Computed values

[DFT (r2SCAN)] MnZr2Ge2 (space group P4/mbm): V_zz(Zr) = -2.24 ×10²¹ V/m², quadrupole asymmetry parameter for zirconium = 0.78, size of the Zr NMR quadrupolar coupling C_Q = 9.54 MHz, highest NQR transition frequency for Zr = 2.62 MHz, V_zz(Mn) = -1.13 ×10²¹ V/m², quadrupole asymmetry parameter for manganese = 0.00
[r²SCAN+U] SnCo5Li4O12 (space group C2/m): V_zz(Li) = 0.057 ×10²¹ V/m², quadrupole asymmetry parameter for lithium = 0.28, size of the Li NMR quadrupolar coupling C_Q = 0.055 MHz, highest NQR transition frequency for Li = 0.028 MHz, V_zz(Sn) = 5.93 ×10²¹ V/m², quadrupole asymmetry parameter for tin = 0.03
[DFT (r2SCAN)] UNa2Te2O10 (space group C2/m): V_zz(Na) = -0.83 ×10²¹ V/m², quadrupole asymmetry parameter for sodium = 0.44, size of the Na NMR quadrupolar coupling C_Q = 2.07 MHz, highest NQR transition frequency for Na = 1.07 MHz, V_zz(U) = 86.6 ×10²¹ V/m², quadrupole asymmetry parameter for uranium = 0.94
[DFT (r2SCAN)] SmSbO4 (space group P21/c): V_zz(Sb) = 6.60 ×10²¹ V/m², quadrupole asymmetry parameter for antimony = 0.31, size of the Sb NMR quadrupolar coupling C_Q = 86.7 MHz, highest NQR transition frequency for Sb = 25.5 MHz